Computed values

CuBaP₂O₇ (P-1) by r2SCAN meta-GGA → vibrational free energy (50 K) 87 meV/atom, vibrational free energy (100 K) 85 meV/atom, vibrational free energy (200 K) 75 meV/atom, vibrational free energy (298 K) 59 meV/atom, vibrational free energy (600 K) -22 meV/atom, vibrational free energy (1000 K) -181 meV/atom
ZnSe (P6₃mc) by r2SCAN meta-GGA → elastic constant (C11) 108 GPa, elastic constant (C12) 49.6 GPa, elastic constant (C13) 37.6 GPa, elastic constant (C33) 122 GPa, elastic constant (C44) 25.8 GPa
PdCaF₆ (P-31c) by HSE06 hybrid DFT → electronic permittivity 2.47, refractive index 1.57, birefringence 0.024, reflectance below the gap 0.049, electronic polarisability 8.84 Å³ per formula unit
Rb3BAs2 (C2/c), electrons by r²SCAN + SOC → Seebeck coefficient at 900 K (doping 1e+18 per cm³) -667 μV/K, Seebeck coefficient at 900 K (doping 1e+19 per cm³) -469 μV/K, Seebeck coefficient at 900 K (doping 1e+20 per cm³) -276 μV/K, Seebeck coefficient at 900 K (doping 1e+21 per cm³) -97 μV/K